Calculated properties

When the aqueous cleavage of the Si-O bond of Si(OH)2-O in the ring Si(OH)2O(Si(OH)2O)3 (a cluster model of SiO2) by F⁻ (3 additional explicit water molecules, 1 M etchant, associative mechanism) is calculated with ωB97M-V/C-PCM//B3LYP-D4 (remark: this method missed its lab check; the change with temperature is unreliable), the decadic logarithm of the Eyring–Polanyi rate per bond in s⁻¹ at 80 °C with etchant at 1 mol dm⁻³ is 5.2.
We ran PBE0-D3(BJ)/SMD//B3LYP-D4 on the SiH₂F-H + CH3CO3H reaction (Si–H oxidation, aqueous) (microsolvated by 3 additional H2O, c(etchant) = 1 mol/L, oxidation in multiple steps) (remark: this method missed its lab check; the change with temperature is unreliable) and found that its decadic logarithm of the Eyring–Polanyi rate per bond in s⁻¹ at 80 °C with etchant at 1 mol dm⁻³ is 1.0.
When Si–O scission by OH⁻(aq) at the Si(OH)₂-O linkage of the ring cluster Si(OH)₂O(SiH₂O) representing strained SiO₂ (3 additional explicit water molecules, 1 M etchant, associative mechanism) is calculated with r²SCAN-D4/SMD//B3LYP-D4 (remark: this method missed its lab check; the change with temperature is unreliable), the decadic logarithm of the Eyring–Polanyi rate per bond in s⁻¹ at 80 °C with etchant at 1 mol dm⁻³ is 7.1.
We ran r²SCAN-D4/SMD//B3LYP-D4 on the wet-etch step in which aqueous F⁻ breaks the Ge-Si bond of the SiGe cluster model Ge(SiH₃)(OH)₂-SiH₃ (1 further explicit water, etchant at 1 mol/L, associative path) (remark: this method missed its lab check; the change with temperature is unreliable; with so few waters the separated reactants lie too high, so the etchant seems too reactive; ωB97M-V's barriers for Ge and SiGe are far above those from measured etch rates) and found that its decadic logarithm of the Eyring–Polanyi rate per bond in s⁻¹ at 80 °C with etchant at 1 mol dm⁻³ is -0.1.
We ran r²SCAN-D4/SMD//B3LYP-D4 on the aqueous cleavage of the Si-N bond of Si(NH2)(OH)2-NHSiH3 (a cluster model of silicon nitride) by OH⁻ (3 further explicit waters, etchant at 1 mol/L, associative path) (remark: this method missed its lab check; the change with temperature is unreliable; probably overstates the barrier, as another protonated group would leave first; ωB97M-V's Si-N barriers are far below those from measured etch rates) and found that its decadic logarithm of the Eyring–Polanyi rate per bond in s⁻¹ at 80 °C with etchant at 1 mol dm⁻³ is 5.1.
When the Si-Si oxidation step for Si in NH₃/H₂O₂/H2O solution (cluster model: Si(SiH₃)₂(OH)-SiH₃) (nonconcerted oxidation, 3 additional explicit H₂O, 1 M preformed etchant complex) is calculated with r²SCAN-D4/SMD//B3LYP-D4 (remark: this method missed its lab check; the change with temperature is unreliable), the log10 of the reaction rate per bond in 1/s from the Eyring equation at 80 °C with the preassociated etchant complex at 1 M is 4.5.
When the wet-etch step in which aqueous F⁻ breaks the V-O bond of the V₂O₅ cluster model VO(OH)₂-OVO(OH)₂ (microsolvated by 3 extra waters, 1 mol/L etchant, metal binds the entering ligand first) is calculated with LC-ωPBE-D3(BJ)/SMD//B3LYP-D4 (remark: this method missed its lab check; the change with temperature is unreliable; the metal has fewer neighbors than in many solids, so may react far more easily than its film; the metal may hold too few waters; ωB97M-V's barriers on metals are below measured ones; forms with a further bridge, which can be much lower, were left out), the decadic logarithm of the Eyring–Polanyi rate per bond in s⁻¹ at 80 °C with etchant at 1 mol dm⁻³ is 5.2.
We ran r²SCAN-D4/SMD//B3LYP-D4 on the aqueous oxidation of the Si-Ge bond of Si(GeH3)(OH)2-GeH3 (a cluster model of SiGe) by H2O2 with F⁻ (3 further explicit waters, etchant at 1 mol/L, its parts already together, multistep oxidation) (remark: this method missed its lab check; the change with temperature is unreliable; ωB97M-V's barriers for Ge and SiGe are far above those from measured etch rates) and found that its log10 of the reaction rate per bond in 1/s from the Eyring equation at 80 °C with the preassociated etchant complex at 1 M is 6.9.
We ran LC-ωPBE-D3(BJ)/SMD//B3LYP-D4 on the aqueous cleavage of the Ge-Si bond of GeH-Si at a corner of a ten-atom cage cut from silicon and capped with H, as on a (111) face, with Si elsewhere (a cluster model of SiGe) by F⁻ (1 M etchant, +3 explicit H2O, direct reaction, no adduct formed) (remark: this method missed its lab check; the change with temperature is unreliable; ωB97M-V's barriers for Ge and SiGe are far above those from measured etch rates) and found that its decadic logarithm of the Eyring–Polanyi rate per bond in s⁻¹ at 80 °C with etchant at 1 mol dm⁻³ is -16.7.
We ran LC-ωPBE-D3(BJ)/SMD//B3LYP-D4 on Si–O bond cleavage in Si(OH)₃-OGe(OH)₃ (a cluster model of SiGe oxide) by aqueous HF₂⁻ (3 additional explicit water molecules, 1 M etchant, associative mechanism) (remark: this method missed its lab check; the change with temperature is unreliable) and found that its decadic logarithm of the Eyring–Polanyi rate per bond in s⁻¹ at 80 °C with etchant at 1 mol dm⁻³ is 3.4.
When the aqueous cleavage of the Si-N bond of SiH(NH2)2-NHSiH3 (a cluster model of hydrogen-rich nitride or polysilazane) by H3PO4 (3 further explicit waters, etchant at 1 mol/L, associative path) is calculated with PBE0-D3(BJ)/SMD//B3LYP-D4 (remark: this method missed its lab check; the change with temperature is unreliable; probably overstates the barrier, as another protonated group would leave first; ωB97M-V's Si-N barriers are far below those from measured etch rates), the decadic logarithm of the Eyring–Polanyi rate per bond in s⁻¹ at 80 °C with etchant at 1 mol dm⁻³ is 9.3 and the decadic logarithm of the Eyring–Polanyi rate per bond in s⁻¹ at 160 °C with etchant at 1 mol dm⁻³ is 9.4.
When H₃PO₄-mediated Si–O bond hydrolysis in Si(OSiH₃)F₂–OSiH₃ (SiO₂ cluster model) in water (3 additional explicit water molecules, 1 M etchant, associative mechanism) is calculated with PBE0-D3(BJ)/SMD//B3LYP-D4 (remark: this method missed its lab check; the change with temperature is unreliable), the decadic logarithm of the Eyring–Polanyi rate per bond in s⁻¹ at 80 °C with etchant at 1 mol dm⁻³ is 2.7 and the decadic logarithm of the Eyring–Polanyi rate per bond in s⁻¹ at 160 °C with etchant at 1 mol dm⁻³ is 2.5.
When the aqueous cleavage of the Si-N bond of Si(NH2)2(OH)-NHSiH3 (a cluster model of silicon nitride) by F⁻ with NH4⁺ (3 further explicit waters, etchant at 1 mol/L, its parts already together, associative path) is calculated with ωB97M-V/C-PCM//B3LYP-D4 (remark: this method missed its lab check; the change with temperature is unreliable; probably overstates the barrier, as another protonated group would leave first; ωB97M-V's Si-N barriers are far below those from measured etch rates), the log10 of the reaction rate per bond in 1/s from the Eyring equation at 80 °C with the preassociated etchant complex at 1 M is 3.3.
We ran PBE0-D3(BJ)/SMD//B3LYP-D4 on the aqueous cleavage of the V-O bond of VO(OH)2-OVO(OH)2 (a cluster model of V2O5) by OH⁻ (3 further explicit waters, etchant at 1 mol/L, hydrolysis) (remark: this method missed its lab check; the change with temperature is unreliable; the metal has fewer neighbors than in many solids, so may react far more easily than its film; the metal may hold too few waters; ωB97M-V's barriers on metals are below measured ones; forms with a further bridge, which can be much lower, were left out) and found that its decadic logarithm of the Eyring–Polanyi rate per bond in s⁻¹ at 80 °C with etchant at 1 mol dm⁻³ is 5.7.
When the aqueous oxidation of the Si-Ge bond of SiH2(OH)-GeH3 (a cluster model of SiGe) by HO2⁻ (3 further explicit waters, etchant at 1 mol/L, multistep oxidation) is calculated with DLPNO-CCSD(T)/CBS//B3LYP-D4 plus ωB97M-V/SMD solvation (remark: this method missed its lab check; the change with temperature is unreliable; ωB97M-V's barriers for Ge and SiGe are far above those from measured etch rates), the decadic logarithm of the Eyring–Polanyi rate per bond in s⁻¹ at 80 °C with etchant at 1 mol dm⁻³ is 7.0.
We ran PBE0-D3(BJ)/SMD//B3LYP-D4 on the reaction of H₃O⁺(aq) with the SiBN model cluster B(OH)₂-NHSiH₃ that hydrolyzes the B–N bond (3 additional explicit water molecules, 1 M etchant, associative mechanism) (remark: this method missed its lab check; the change with temperature is unreliable) and found that its decadic logarithm of the Eyring–Polanyi rate per bond in s⁻¹ at 80 °C with etchant at 1 mol dm⁻³ is 3.4 and its decadic logarithm of the Eyring–Polanyi rate per bond in s⁻¹ at 160 °C with etchant at 1 mol dm⁻³ is 3.5.